First-principles data

| Formula | Space group | System | Method | Remark | Formation energy [eV] |
|---|---|---|---|---|---|
| K2PbZrSe4 | P2/m | neutral Se interstitial, 32-atom cell, from the pure elements | DFT (PBEsol) | - | 1.09 |
| Al3 Ca3 Ge2 Zn1 | P-62m, hexagonal | V_Ca (q = 0), pure-element reservoirs, 27-atom supercell | OFR2 | doubtful: it includes the strain energy of another functional's geometry | 2.47 |
| Ga2 Ge1 O8 Sc2 | C2/m, monoclinic | V_O (q = 0) (next to 3 Ga and 1 Sc), pure-element reservoirs, 26-atom supercell | DFT (r2SCAN) | - | 5.27 |
| ordered In₀.₈Ga₀.₂P₀.₄As₀.₆ | P1, triclinic | V_As (q = 0) (site 3 of 3), pure-element reservoirs, 30-atom supercell | r²SCAN+D4 | - | 2.95 |
| Na1 P1 Se3 | P-1, triclinic | V_Se (q = 0) (site 2 of 3), pure-element reservoirs, 30-atom supercell | DFT (r2SCAN) | doubtful: it includes the strain energy of another functional's geometry | 0.66 |
| nickel sulfarsenide (NiAsS) | P2₁3, cubic | V_S (q = 0), pure-element reservoirs, 24-atom supercell | DFT (PBEsol) | - | 2.10 |
| Ga3Al2B3P8 | P222 | neutral B vacancy (site 3 of 3), 32-atom cell, from the pure elements | hybrid DFT (HSE06) | doubtful: it includes the strain energy of another functional's geometry | 3.86 |
| I6 K2 La1 Rb1 | R3, rhombohedral | V_I (q = 0) (site 2 of 2), pure-element reservoirs, 30-atom supercell | DFT (PBEsol) | - | 3.48 |
| Ru1 Sb3 Zr5 | P6₃/mcm, hexagonal | V_Sb (q = 0), pure-element reservoirs, 36-atom supercell | PET-MAD-S 1.6 (machine-learned potential) | - | 3.14 |
| Br2 S2 Zr1 | - | V_Zr (q = 0) in a sheet, pure-element reservoirs, 30-atom supercell | DFT (r2SCAN) | - | 8.23 |
| Mg1 Sc2 Sn1 | P4/mmm, tetragonal | Bᵢ (q = 0), pure-element reservoirs, 32-atom supercell | DFT (r2SCAN) | - | 0.91 |
| Al2 Ga2 In3 Sb7 | Cm, monoclinic | Ga_Sb (q = 0) (site 4 of 7), pure-element reservoirs, 42-atom supercell | DFT (r2SCAN) | doubtful | 1.89 |
| Cs5 Cu1 Sb2 | R-3m, rhombohedral | Sb_Cu (q = 0), pure-element reservoirs, 32-atom supercell | DFT-LDA | doubtful: it includes the strain energy of another functional's geometry | -0.69 |
| As2 Ca1 Cu6 | P4/mmm, tetragonal | Asᵢ (q = 0), pure-element reservoirs, 36-atom supercell | DFT (PBEsol) | - | 1.20 |
| LaTa2N4 | Cmcm | neutral Ta vacancy, 42-atom cell, from the pure elements | DFT (PBEsol) | - | 5.45 |
| Pd5 Pt1 Zr2 | Pbam, orthorhombic | V_Pt (q = 0), pure-element reservoirs, 32-atom supercell | DFT (r2SCAN) | - | 2.80 |
| ordered Si₀.₅Ge₀.₁₂₅Sn₀.₃₇₅ | Amm2, orthorhombic | V_Ge (q = 0), pure-element reservoirs, 32-atom supercell | DFT (r2SCAN) | doubtful: it includes the strain energy of another functional's geometry | 1.74 |
| Nb2MoSi2 | P4/mbm | neutral Nb-on-Mo antisite, 30-atom cell, from the pure elements | r²SCAN+SOC | doubtful: it includes the strain energy of another functional's geometry | -0.50 |
| Cu2 Fe1 Pt1 | I-4m2, tetragonal | Fe_Cu (q = 0) (site 1 of 2), pure-element reservoirs, 32-atom supercell | DFT (PBEsol) | - | 0.13 |
| In2 N4 Sc1 Y1 | Cmmm, orthorhombic | Sc_Y (q = 0), pure-element reservoirs, 32-atom supercell | r²SCAN+D3(BJ)-ATM | - | -0.24 |
| Ge2 Si5 Sn5 | P3m1, trigonal | Ge_Sn (q = 0) (site 4 of 5), pure-element reservoirs, 36-atom supercell | DFT-LDA | doubtful: it includes the strain energy of another functional's geometry | -0.04 |
| MgZn5S5Se | Cm | neutral S vacancy (site 4 of 5), 36-atom cell, from the pure elements | hybrid DFT (HSE06) | doubtful: it includes the strain energy of another functional's geometry | 3.97 |
| Cu4 Pd1 Sb1 | F-43m, cubic | V_Sb (q = 0), pure-element reservoirs, 24-atom supercell | hybrid DFT (HSE06) | doubtful: it includes the strain energy of another functional's geometry | 2.14 |
| Al5 In2 P3 Sb4 | Cm, monoclinic | Al_P (q = 0) (next to 1 Al and 3 In), pure-element reservoirs, 42-atom supercell | hybrid DFT (HSE06) | doubtful: it includes the strain energy of another functional's geometry | 2.98 |
| ordered TiTa₀.₇₅Nb₀.₂₅C₂ | P-1, triclinic | V_Ti (q = 0) (site 2 of 2), pure-element reservoirs, 32-atom supercell | DFT (r2SCAN) | - | 6.72 |
| Al2NP | Pmn21 | neutral N interstitial, 32-atom cell, from the pure elements | hybrid DFT (HSE06) | doubtful: it includes the strain energy of another functional's geometry | 0.89 |
| InAl2N3 | R3 | neutral N vacancy (site 4 of 4), 24-atom cell, from the pure elements | BLYP | doubtful: it includes the strain energy of another functional's geometry | 5.84 |
| Ga5AlSb6 | Pmm2 | neutral H interstitial, 24-atom cell, from the pure elements | PBEsol+D3(BJ) | doubtful: it includes the strain energy of another functional's geometry | 1.16 |
| Al2 Ga3 In1 N6 | P2, monoclinic | V_Ga (q = 0) (site 2 of 2), pure-element reservoirs, 24-atom supercell | DFT (r2SCAN) | - | 7.15 |
| KTO (KTaO₃) | C2/c, monoclinic | V_Ta (q = 0) (4-fold site), pure-element reservoirs, 40-atom supercell | hybrid DFT (HSE06) | doubtful: it includes the strain energy of another functional's geometry | 12.25 |
| Zr6B2CS3 | P-1 | neutral H interstitial, 36-atom cell, from the pure elements | r²SCAN+SOC | doubtful: it includes the strain energy of another functional's geometry | 0.23 |
| Ba1 Np1 O8 P2 | C2/c, monoclinic | V_O (q = 0) (site 4 of 4), pure-element reservoirs, 48-atom supercell | DFT (r2SCAN) | doubtful: it includes the strain energy of another functional's geometry | 4.96 |